At the r²SCAN level, Zn9Co2Zr3 (Immm) shows a N_4d(EF) of Zr in states/(eV·Zr atom) of 1.03, a N_3d(EF) of Co in states/(eV·Co atom) of 0.79 and a N_3d(EF) of Zn in states/(eV·Zn atom) of 0.015.